| formula | space group | system | theory | surface energy per unit area [J/m^2] |
|---|---|---|---|---|
| CaGe2 | P63mc | (11-20) surface, 4.0 Å film | PET-MAD-S 1.6 (machine-learned potential) | 0.8 |
| Sc3Al2N5 | C2/m | (100) surface, 13.3 Å film | MACE-MPA-0 (machine-learned potential) | 2.7 |